Calculated properties

| crystal | space group | system | functional | remark | result |
|---|---|---|---|---|---|
| Co6Al5Ge | Cmmm, No. 65 | copper at the cobalt position (14-fold site), dopant: Cu, 8.33% | PBEsol+DMFT | - | largest long-lived d-shell local moment in the paramagnetic state 0.299 Bohr magnetons; maximum short-time (τ = 0) d-shell moment 1.338 Bohr magnetons |
| Tl2TiFCl4 | P4/mmm, No. 123 | - | PBEsol+DMFT | - | largest long-lived d-shell local moment in the paramagnetic state 0.984 Bohr magnetons; maximum short-time (τ = 0) d-shell moment 1.322 Bohr magnetons |
| MnSnIn4S8 | R3m, No. 160 | neutral sulfur interstitial, 28-atom simulation cell | PBEsol+DMFT | not the ground state | largest long-lived d-shell local moment in the paramagnetic state 2.534 Bohr magnetons; maximum short-time (τ = 0) d-shell moment 2.882 Bohr magnetons |
| MnCoGe | Pnma | - | PBEsol+DMFT | - | largest long-lived d-shell local moment in the paramagnetic state 3.256 Bohr magnetons; maximum short-time (τ = 0) d-shell moment 3.468 Bohr magnetons |
| CoPtCuAl5 | P4mm | (110) surface, 6.0 Å film | PBEsol+DMFT | - | largest long-lived d-shell local moment in the paramagnetic state 0.488 Bohr magnetons; maximum short-time (τ = 0) d-shell moment 1.420 Bohr magnetons; mass enhancement m*/m 1.362 |
| ZrTiSn (0 0 1) | P4/nmm, No. 129 | 7.7 Å thin film | PBEsol+DMFT | - | largest long-lived d-shell local moment in the paramagnetic state 0.125 Bohr magnetons; maximum short-time (τ = 0) d-shell moment 1.642 Bohr magnetons; mass enhancement m*/m 1.082 |
| CrC | Cmcm | - | PBEsol+DMFT | - | largest long-lived d-shell local moment in the paramagnetic state 0.137 Bohr magnetons; maximum short-time (τ = 0) d-shell moment 1.834 Bohr magnetons; mass enhancement m*/m 1.188 |
| TiAl | R-3m | (0001) surface, 9.1 Å film | PBEsol+DMFT | - | largest long-lived d-shell local moment in the paramagnetic state 0.101 Bohr magnetons; maximum short-time (τ = 0) d-shell moment 1.658 Bohr magnetons; mass enhancement m*/m 1.166 |
| Sc12FeAl3 | P4/mmm, No. 123 | neutral iron-on-aluminum antisite defect (site 2 of 2), 32-atom simulation cell | PBEsol+DMFT | - | largest long-lived d-shell local moment in the paramagnetic state 2.044 Bohr magnetons; maximum short-time (τ = 0) d-shell moment 2.501 Bohr magnetons |
| ordered Fe3Al0.75Ga0.25 | Imm2, No. 44 | - | PBEsol+DMFT | - | largest long-lived d-shell local moment in the paramagnetic state 1.446 Bohr magnetons; maximum short-time (τ = 0) d-shell moment 2.167 Bohr magnetons; mass enhancement m*/m 3.456 |
| WMo4N5 | P-6m2 | neutral Mo vacancy (site 1 of 2), 40-atom cell | PBEsol+DMFT | - | largest long-lived d-shell local moment in the paramagnetic state 0.150 Bohr magnetons; maximum short-time (τ = 0) d-shell moment 1.737 Bohr magnetons |
| Pd3Bi2MnO8 | P-1, No. 2 | cadmium at the bismuth position, 1 in every 4 substituted | PBEsol+DMFT | - | largest long-lived d-shell local moment in the paramagnetic state 2.954 Bohr magnetons; maximum short-time (τ = 0) d-shell moment 3.138 Bohr magnetons |
| Ni5SiAs | P4/mmm | - | PBEsol+DMFT | - | largest long-lived d-shell local moment in the paramagnetic state 0.055 Bohr magnetons; maximum short-time (τ = 0) d-shell moment 0.998 Bohr magnetons; mass enhancement m*/m 1.325 |
| InNiBi (1 1 0) | F-43m, No. 216 | 4.5 Å thin film | PBEsol+DMFT | - | largest long-lived d-shell local moment in the paramagnetic state 0.050 Bohr magnetons; maximum short-time (τ = 0) d-shell moment 0.948 Bohr magnetons; mass enhancement m*/m 1.199 |
| antifluorite magnesium germanide | - | rhodium at the magnesium position, dopant: Rh, 12.5% | PBEsol+DMFT | - | largest long-lived d-shell local moment in the paramagnetic state 0.131 Bohr magnetons; maximum short-time (τ = 0) d-shell moment 1.134 Bohr magnetons |
| MgTl2MnF6 | Fm-3m | O substituting for F, 1 in 18 | PBEsol+DMFT | - | largest long-lived d-shell local moment in the paramagnetic state 4.913 Bohr magnetons; maximum short-time (τ = 0) d-shell moment 4.922 Bohr magnetons |
| WC-type MoN | P-6m2 | - | PBEsol+DMFT | - | largest long-lived d-shell local moment in the paramagnetic state 0.080 Bohr magnetons; maximum short-time (τ = 0) d-shell moment 1.698 Bohr magnetons; mass enhancement m*/m 1.113 |
| 1T-VSe2 | P-3m1 | Pb substituting for V, 11.1% Pb | PBEsol+DMFT | - | largest long-lived d-shell local moment in the paramagnetic state 0.702 Bohr magnetons; maximum short-time (τ = 0) d-shell moment 2.021 Bohr magnetons |
| CrNi6Sb | P4/mmm, No. 123 | - | PBEsol+DMFT | - | largest long-lived d-shell local moment in the paramagnetic state 2.803 Bohr magnetons; maximum short-time (τ = 0) d-shell moment 3.254 Bohr magnetons |
| VNbO4 | P2/c | - | PBEsol+DMFT | - | largest long-lived d-shell local moment in the paramagnetic state 1.934 Bohr magnetons; maximum short-time (τ = 0) d-shell moment 2.146 Bohr magnetons |
| BaSr3TiCoO8 | Amm2, No. 38 | - | PBEsol+DMFT | - | largest long-lived d-shell local moment in the paramagnetic state 0.995 Bohr magnetons; maximum short-time (τ = 0) d-shell moment 1.540 Bohr magnetons |
| CrMnCoSi (1 1 0) | F-43m, No. 216 | 4.0 Å thin film | PBEsol+DMFT | - | largest long-lived d-shell local moment in the paramagnetic state 3.452 Bohr magnetons; maximum short-time (τ = 0) d-shell moment 3.632 Bohr magnetons |
| Ti5Ru4Al | P4/mmm, No. 123 | - | PBEsol+DMFT | - | largest long-lived d-shell local moment in the paramagnetic state 0.141 Bohr magnetons; maximum short-time (τ = 0) d-shell moment 1.615 Bohr magnetons; mass enhancement m*/m 1.173 |
| Be12Fe | I4/mmm, No. 139 | platinum at the iron position, 1 in every 4 substituted | PBEsol+DMFT | - | largest long-lived d-shell local moment in the paramagnetic state 0.186 Bohr magnetons; maximum short-time (τ = 0) d-shell moment 1.628 Bohr magnetons |
| Nb2RhCo | P4/mmm | - | PBEsol+DMFT | - | largest long-lived d-shell local moment in the paramagnetic state 0.273 Bohr magnetons; maximum short-time (τ = 0) d-shell moment 1.736 Bohr magnetons |
| RuP3 | P-1, No. 2 | - | PBEsol+DMFT | - | largest long-lived d-shell local moment in the paramagnetic state 0.009 Bohr magnetons; maximum short-time (τ = 0) d-shell moment 1.392 Bohr magnetons |
| WRu3Si2 (1 1 0) | P4/mmm, No. 123 | 8.1 Å thin film | PBEsol+DMFT | - | largest long-lived d-shell local moment in the paramagnetic state 0.084 Bohr magnetons; maximum short-time (τ = 0) d-shell moment 1.483 Bohr magnetons; mass enhancement m*/m 1.098 |
| SrMg2Rh2 | I4/mmm, No. 139 | calcium at the magnesium position, dopant: Ca, 25% | PBEsol+DMFT | - | largest long-lived d-shell local moment in the paramagnetic state 0.046 Bohr magnetons; maximum short-time (τ = 0) d-shell moment 0.951 Bohr magnetons |
| Mg4MnNi7 | P2/m | far pair | PBEsol+DMFT | - | largest long-lived d-shell local moment in the paramagnetic state 3.193 Bohr magnetons; maximum short-time (τ = 0) d-shell moment 3.394 Bohr magnetons |
| TaPt2Ni (1 0 0) | Pmmn, No. 59 | 4.4 Å thin film | PBEsol+DMFT | - | largest long-lived d-shell local moment in the paramagnetic state 0.201 Bohr magnetons; maximum short-time (τ = 0) d-shell moment 1.041 Bohr magnetons; mass enhancement m*/m 1.268 |
| Hf2CrN3 (0 0 1) | Immm, No. 71 | 9.2 Å thin film | PBEsol+DMFT | - | largest long-lived d-shell local moment in the paramagnetic state 2.738 Bohr magnetons; maximum short-time (τ = 0) d-shell moment 3.053 Bohr magnetons |
| Co2AgCu2 | P3m1, No. 156 | zinc at the cobalt position (site 4 of 4), dopant: Zn, 25% | PBEsol+DMFT | - | largest long-lived d-shell local moment in the paramagnetic state 0.875 Bohr magnetons; maximum short-time (τ = 0) d-shell moment 1.661 Bohr magnetons |